First-principles data

| crystal | symmetry | system | theory | remark | result |
|---|---|---|---|---|---|
| AuGaTe2 | I-42d | +3.6% uniaxial strain along [110] | DFT (PBEsol) | - | strain-induced change in total energy 6.711 meV per atom; uniaxial normal stress (compression negative) 2.003 GPa |
| LuNaPo2 | R-3m | +2.4% uniaxial strain along [11-20], other dimensions held | DFT (PBEsol) | - | strain-induced change in total energy 3.409 meV per atom; uniaxial normal stress (compression negative) 1.385 GPa |
| α-Ti | P63/mmc | +4.5% shear strain between [11-20] and [1-100] | GFN1-xTB (tight binding) | - | strain-induced change in total energy 7.182 meV per atom; shear stress component 2.781 GPa |
| RbMgCl3 | Pm-3m | +0.5% biaxial strain in the (110) plane | PET-OMAD-S+D3(BJ) (machine-learned potential) | - | strain-induced change in total energy 0.282 meV per atom; average in-plane stress (tensile positive) 0.376 GPa |
| NiO6SrTe | P312 | +2.4% biaxial strain in the (0001) plane | SevenNet-0+D3(BJ) (machine-learned potential) | - | strain-induced change in total energy 8.777 meV per atom; average in-plane stress (tensile positive) 4.319 GPa |
| PtS | P42/mmc | +0.75% shear strain between [110] and [001] | GFN1-xTB (tight binding) | doubtful: it relaxed to a cell whose proportions differ from the given one's by over 8% | strain-induced change in total energy 0.057 meV per atom; shear stress component 0.138 GPa |
| Ag2PbO2 | C2/c | +1.2% biaxial strain in the (010) plane | DFT (PBEsol) | - | strain-induced change in total energy 1.310 meV per atom; average in-plane stress (tensile positive) 1.024 GPa |
| B2GaInN4 | Amm2 | +3.6% uniaxial strain along [010] | DFT (PBEsol) | - | strain-induced change in total energy 10.81 meV per atom; uniaxial normal stress (compression negative) 9.877 GPa |
| chalcopyrite ZnGeAs2 | I-42d | -3% uniaxial strain along [100] | DFT (PBEsol) | - | strain-induced change in total energy 4.465 meV per atom; uniaxial normal stress (compression negative) -2.069 GPa |
| Cu2ScAlSe4 (copper scandium aluminum selenide) | I-42m | +0.5% biaxial strain in the (001) plane | Hartree-Fock | - | strain-induced change in total energy 0.226 meV per atom; average in-plane stress (tensile positive) 0.358 GPa |
| ordered BaS0.5Se0.5 | R-3m | -1.6% uniaxial strain along [0001] | DFT (PBEsol) | - | strain-induced change in total energy 1.231 meV per atom; uniaxial normal stress (compression negative) -0.692 GPa |
| LaTiTaO6 (lanthanum titanium tantalum oxide) | P-31c | -0.5% biaxial strain in the (0001) plane | PET-OMAD-S (machine-learned potential) | - | strain-induced change in total energy 0.520 meV per atom; average in-plane stress (tensile positive) -1.276 GPa |
| Be2N3P | Cmc21 | -0.75% uniaxial strain along [001] | r2SCAN+D3(BJ)-ATM | - | strain-induced change in total energy 0.796 meV per atom; uniaxial normal stress (compression negative) -4.404 GPa |
| ZrGeO4 | Cmmm | +1.6% biaxial strain in the (010) plane | SevenNet-0 (machine-learned potential) | - | strain-induced change in total energy 9.638 meV per atom; average in-plane stress (tensile positive) 8.121 GPa |
| CuInTe2 | I-42d | -3% uniaxial strain along [100] | SCAN+rVV10 | - | strain-induced change in total energy 3.213 meV per atom; uniaxial normal stress (compression negative) -1.013 GPa |
| cubic CaO3Si perovskite | - | +3% biaxial strain in the (110) plane | CHGNet 0.3.0+D3(BJ) (machine-learned potential) | - | strain-induced change in total energy 22.67 meV per atom; average in-plane stress (tensile positive) 12.64 GPa |
| Al4As4InP | R3m | -1.5% uniaxial strain along [0001] | DFT (PBEsol) | - | strain-induced change in total energy 1.994 meV per atom; uniaxial normal stress (compression negative) -1.820 GPa |
| InAlN2 | P3m1 | +0.5% biaxial strain in the (11-20) plane | PET-MAD-S 1.6 (machine-learned potential) | - | strain-induced change in total energy 0.710 meV per atom; average in-plane stress (tensile positive) 1.718 GPa |
| AlGa3N3P | R3m | +2% biaxial strain in the (0001) plane | MACE-MPA-0 (machine-learned potential) | - | strain-induced change in total energy 7.774 meV per atom; average in-plane stress (tensile positive) 4.492 GPa |
| zinc-blende GaAs | F-43m | +2.25% shear strain between [110] and [001] | GFN1-xTB (tight binding) | - | strain-induced change in total energy 1.342 meV per atom; shear stress component 0.809 GPa |
| 8H-CSi | - | -0.5% biaxial strain in the (0001) plane | DFT (PBEsol) | - | strain-induced change in total energy 1.002 meV per atom; average in-plane stress (tensile positive) -3.040 GPa |
| phi-AgIn2 | I4/mcm | -1% biaxial strain in the (001) plane | DFT (PBEsol) | doubtful: the k-mesh, or the interpolation on it, may be too coarse | strain-induced change in total energy 1.328 meV per atom |
| Al2B2GaP5 | Cm | +1.5% uniaxial strain along [010] | PET-OMAD-S (machine-learned potential) | - | strain-induced change in total energy 1.760 meV per atom; uniaxial normal stress (compression negative) 2.265 GPa |
| Na2Li2CaP2 (sodium lithium calcium phosphide) | R-3m | -2.4% uniaxial strain along [1-100] | DFT (PBEsol) | - | strain-induced change in total energy 2.946 meV per atom; uniaxial normal stress (compression negative) -2.100 GPa |
| YScAl2N4 (yttrium scandium aluminum nitride) | R3m | -0.8% biaxial strain in the (10-10) plane | DFT (PBEsol) | - | strain-induced change in total energy 1.991 meV per atom; average in-plane stress (tensile positive) -3.667 GPa |
| wurtzite MgSe | P63mc | +2.4% biaxial strain in the (10-10) plane, other dimensions held | DFT (PBEsol) | - | strain-induced change in total energy 9.248 meV per atom; average in-plane stress (tensile positive) 2.307 GPa |
| ordered Mg0.125Zn0.875O | P3m1 | +1.5% biaxial strain in the (0001) plane | rigid-ion Morse (force field) | - | strain-induced change in total energy 2.663 meV per atom; average in-plane stress (tensile positive) 2.318 GPa |
| LiNbO3-type ZnTiO3 | R3c | +3% biaxial strain in the (0001) plane, other dimensions held | MACE-MPA-0 (machine-learned potential) | - | strain-induced change in total energy 25.21 meV per atom; average in-plane stress (tensile positive) 11.81 GPa |
| SnGe6Si | I-4 | +1% biaxial strain in the (001) plane | r2SCAN meta-GGA | - | strain-induced change in total energy 1.914 meV per atom; average in-plane stress (tensile positive) 1.266 GPa |
| ZnS (zinc sulfide) | P3m1 | -1.5% biaxial strain in the (10-10) plane | DFT (PBEsol) | - | strain-induced change in total energy 3.796 meV per atom; average in-plane stress (tensile positive) -2.123 GPa |
| BeZn3S4 (beryllium zinc sulfide) | R3m | +2.4% uniaxial strain along [1-100] | r2SCAN meta-GGA | - | strain-induced change in total energy 3.346 meV per atom; uniaxial normal stress (compression negative) 2.445 GPa |
| BaF6Si | R-3m | +2% uniaxial strain along [0001] | r2SCAN meta-GGA | - | strain-induced change in total energy 1.843 meV per atom; uniaxial normal stress (compression negative) 2.177 GPa |